First-principles data

C10H9AgF3N3O3S (P-1)
functional: r2SCAN+rVV10
bulk modulus: 16 GPa

HfRuIrIn (F-43m)
functional: r²SCAN
bulk modulus: 215 GPa

CaBi(BF4)F6 (P21/c)
functional: r²SCAN
bulk modulus: 33 GPa

Cd4Te2SeS (I-42m)
functional: r2SCAN+rVV10
bulk modulus: 50 GPa

YNi4P3 (P4/mmm)
functional: r²SCAN
bulk modulus: 167 GPa

TiNbSn4 (I4/mcm)
functional: r²SCAN
bulk modulus: 94 GPa

NbCr2P (Cmcm)
functional: r²SCAN
bulk modulus: 149 GPa

PtB (R-3m)
functional: r²SCAN
bulk modulus: 204 GPa

GdFe2Ge2 (I4/mmm)
functional: r²SCAN
bulk modulus: 112 GPa

Sm3Rh (Pnma)
functional: r²SCAN
bulk modulus: 50 GPa

Mn4SnSb3 (P-6m2)
functional: r²SCAN
bulk modulus: 55 GPa

RhIrGa2 (P4/mmm)
functional: r²SCAN
bulk modulus: 228 GPa

Ta2RhSe6 (C2/m)
functional: r2SCAN+rVV10
bulk modulus: 39 GPa

Ba5Sn3 (I4/mcm)
functional: r²SCAN
bulk modulus: 23 GPa

CuAuIn2Te4 (I-4)
functional: r2SCAN+rVV10
bulk modulus: 52 GPa

SrAg6Si2 (P4/mmm)
functional: r²SCAN
bulk modulus: 86 GPa

Y2Sc2Sn2N (I4/mmm)
functional: r²SCAN
bulk modulus: 86 GPa

Sr2MgZn3Ge4 (P-4m2)
functional: r²SCAN
bulk modulus: 61 GPa

Nb2Co3Rh3 (Pmmm)
functional: r²SCAN
bulk modulus: 222 GPa

Y6PdSb2 (P-62m)
functional: r2SCAN+rVV10
bulk modulus: 67 GPa

Sc3FeRh4 (P4/mmm)
functional: r²SCAN
bulk modulus: 159 GPa

ZrWAl (Imma)
functional: r²SCAN
bulk modulus: 167 GPa

AgSn2GeTe4 (P2/m)
functional: r2SCAN+rVV10
bulk modulus: 55 GPa

EuCdSn (P63mc)
functional: r²SCAN
bulk modulus: 46 GPa